Simulation summary

According to r²SCAN, ZrO2 [Pca21] (polar orthorhombic structure, axes b < c < a, in tension along [100], other stresses relaxed) (remark: this method missed its lab check; the functionals may not fail in the same way) has an ideal strength in tension (first peak of the true stress vs. strain curve) of 9.79 GPa and an ideal strength normalized by Young's modulus of 0.033.
According to r²SCAN+rVV10//rev-vdW-DF2, the reaction CH3CH2CH2* → CH3CH2CH* + H* on Si-terminated ZrSi2(021) (axes c < a < b) (remark: not checked against measurements) has a reaction energy with each species adsorbed separately of 0.32 eV.
At the r²SCAN level, an In atom (bonded to 6 O; 3.75 Å from the defect) at an O vacancy with one H 3.5 Å away (charge -1; as H on metal; the missing O was bonded to 3 In and 1 Ga; the metals nearest to the vacant site are In at 1.6 Å, In at 1.8 Å, In at 2.2 Å, Zn at 3.5 Å and Ga at 3.6 Å) in amorphous form of InGaZnO₄ (remark: not checked against measurements; a learned potential made the glass; metals trap two of the electrons, and in HSE06 such forms are almost never as stable as charge +1; without the cell's charged background, about 0.2 eV higher per unit of positive charge; with the core hole its sign may differ) shows an initial-state contribution to the In 1s binding energy shift from the average over In atoms in the defect-free film of -0.06 eV and a defect-induced initial-state shift in the In 1s binding energy of the same atom of 0.04 eV.
At the optB86b-vdW on r²SCAN geometries level, a Si_C center in C1 Mo1 [P6̄m2] (remark: not checked against measurements) shows a defect formation energy of dissolved Si, carbon chemical potential from diamond, Si from its bulk of 2.80 eV.
According to harmonic transition-state theory on optB88-vdW//rev-vdW-DF2, MeC(NMe)2* + H₂O* → MeC(NMe)(NHMe)* + OH* on Co(0001) (HMe-amd: N,N'-dimethylacetamidine, Me-amd: N,N'-dimethylacetamidinate) (remark: the same calculation in rev-vdW-DF2 missed its lab check on barriers) has a log10 of the forward rate coefficient in s⁻¹ per surface site at 200 °C, for unit coverages of the reactants of 9.1, a log10 of the forward rate coefficient in s⁻¹ per surface site at 300 °C, for unit coverages of the reactants of 9.4, a log10 of the forward rate coefficient in s⁻¹ per surface site at 400 °C, for unit coverages of the reactants of 9.6 and a base-10 logarithm of the per-site reverse rate constant in s⁻¹ at 300 °C and unit coverages of 9.9.
According to r²SCAN+rVV10, a top La atom (originally bonded to 6 O) carrying 1 acnac (the surface has 1 H on its O atoms; acnac = 4-iminopent-2-en-2-olate) on pristine (0001) facet of h-La₂O₃ (simulation cell with a 1.20 nm² cross-section parallel to the surface) has a Bader atomic charge of La of 2.14 e, a total Bader charge of the ligands of -0.80 e, an outward shift of the La atom of 0.15 Å, a shortest La–surface bond length of 2.33 Å and a number of surface bonds retained by the La atom of 6.
According to r²SCAN with a full core hole, an O atom (neighbours Zn at 1.91 Å (which has 4 O), Zn at 1.99 Å (4 O), Zn at 2.02 Å (5 O), Zn at 2.03 Å (4 O); 3.3 Å from the defect) at an O vacancy (charge 0; the missing O was bonded to 2 Ga and 1 Zn; nearest metals Ga at 1.3 Å, Ga at 1.5 Å, Zn at 2.6 Å, Zn at 3.1 Å and Zn at 3.1 Å) in amorphous Ga-Zn-O with Ga:Zn = 1:5 (broadening = 1 eV, energy calibrated to expt. ZnO peak) (remark: not checked against measurements; a learned potential made the glass) has an O K-edge σ_abs at peak 1 of 2 of 1.24 Mb and an O K-edge XAS peak cross-section (peak 2 of 2) of 0.46 Mb.
According to PBEsol ΔSCF on r²SCAN+rVV10 geometries, a surface O atom (bonded to H and 2 Zn; donating an H bond to O; 0.1 Å above the adsorbate-free surface's top heavy atom) beside the adsorbed product of the step O-In(NMe2)2* + H2O → O-In(NMe2)(OH)* + HNMe2 (earlier: In(NMe2)3 monomer binds at O-H and loses NMe2 as HNMe2) on hydroxyl-covered wurtzite-type ZnO(0001) bearing 5.6 bridge-bonded OH groups per square nanometer (areal coverage of 0.92 per square nanometer) (remark: its lab check passed, but had no case like this; the slab has an unscreened polarization field; the slab's own field lowers the top's lines by roughly 0.2 eV against the substrate's; the product may have lower forms) has a binding energy Eb of the oxygen 1s level with respect to the vacuum level of the surface without adsorbates (calibrated to one measured line) of 533.56 eV and a ΔEB(O 1s) relative to the substrate line of 0.03 eV.
At the HSE level, C on O's site next to W on Hf's site in HfZrO4 [Pc] (polar orthorhombic phase, Hf and Zr in alternate (001) planes, charge +1, spin 1/2, on the O site with 2 Hf and 1 Zr at a mean 2.11 Å, about C1 symmetry, nucleus: O with 1 Hf at 2.14 Å, 2 Zr at 2.17 to 2.30 Å, 1 W at 2.18 Å and 1 O at 2.44 Å, 2.59 Å from the atom with the most spin) (remark: this charge is never the stable one) shows a ¹⁷O isotropic hyperfine coupling constant of -31.8 MHz, an anisotropic ¹⁷O hyperfine coupling constant b (A∥ = a + 2b) of -11.1 MHz, a ¹⁷O CQ of -3.52 MHz, an electric field gradient asymmetry parameter of 0.27, a site spin magnetisation (Voronoi-cell integration) of 0.071 electrons and a net s-electron spin within the atom's projector augmented-wave sphere of 0.004 electrons.
According to rev-vdW-DF2, an ordered monolayer of the carboxylic acid C9H18O2 (R-COOH → RCOO* + H*, R = octyl, H* on a surface anion) on bare (100)-oriented MgO surface (3.79 molecules/nm², 1 per cell) (remark: not checked against measurements) has an energy of reaction per attached molecule starting from the unfunctionalised substrate and the gas (negative if downhill) of -1.96 eV and a grafting energy per unit area from the vapour onto the ungrafted surface (negative = favourable) of -7.4 eV/nm².
According to RPBE on r²SCAN+rVV10 geometries, the TiN/o-Hf₀.₅Zr₀.₅O₂/TiN stack in short circuit ((001)-oriented Pca2_1 film, Ti-terminated (111) electrodes) (8 cation planes thick, ordered alloy, rock-salt TiN strained to fit the film, abrupt single-domain model, polarization counted from cubic fluorite, with 1/2 O removed and 1/2 F added for each outermost cation at its top interface) (remark: not checked against measurements; such voltages were far off in lab checks, mostly with the wrong sign) has a built-in bias from the top-minus-bottom electron barrier difference at zero electric displacement of 0.20 V.
At the transition-state theory with Eckart tunneling on CCSD(T)//ωB97X-D3(BJ) level, gas-phase abstraction from SiCl(CH₃)₃ by CH₃ to form SiCl(CH₂)(CH₃)₂ and CH₄ (remark: this method's rates of abstraction were about tenfold off measurements) shows a base-10 logarithm of the limiting high-pressure rate constant k∞ in cm³ molecule⁻¹ s⁻¹ at 100 °C of -19.2, a base-10 logarithm of the limiting high-pressure rate constant k∞ in cm³ molecule⁻¹ s⁻¹ at 200 °C of -18.0, a base-10 logarithm of the limiting high-pressure rate constant k∞ in cm³ molecule⁻¹ s⁻¹ at 300 °C of -17.2 and a base-10 logarithm of the limiting high-pressure rate constant k∞ in cm³ molecule⁻¹ s⁻¹ at 400 °C of -16.5.
According to GGA-PBEsol, the band of the antisymmetric Ga-C stretch of CH3 bonded to Ga (one mode per cell) at the reacting site after the step GaMe3 → GaMe2* + Me* on clean Ir(111) (cell covering 1.0 square nanometres) (remark: the product may have lower forms) has a mean bond distance of the stretching bonds of 1.984 Å.
At the rev-vdW-DF2 level, NF₃ on an otherwise clean Ni(111) surface (intact molecule, surface coverage 1.20 nm^-2) (remark: the same calculation in r2SCAN+rVV10 missed its lab check; at best metastable, as a reacted form is lower in r2SCAN+rVV10) shows a binding energy to the surface (negative if bound) of -0.31 eV.
At the rev-vdW-DF2 level, an ordered monolayer of the sulfonic acid C18H38O3S (R-SO3H → RSO3* + H*, R = octadecyl, H* on a surface anion) on bare (101̄0)-oriented AlN surface (2.59 molecules/nm², 2 per cell) (remark: this kind of calculation missed its lab check) shows a d_SAM (top uncoated-surface atom to top adsorbate atom, excl. H) of 13.9 Å.
At the r²SCAN on HSE06 geometries level, Si on Ga's site next to Te on P's site in zinc-blende GaP [F-43m] (charge +1, spin 1/2, about C3v symmetry) (remark: this charge is never the stable one) shows a N↑ − N↓ summed over all Ga atoms of 0.28 electrons, a N↑ − N↓ summed over all P atoms of 0.28 electrons, a N↑ − N↓ summed over all Si atoms of 0.41 electrons and a N↑ − N↓ summed over all Te atoms of 0.03 electrons.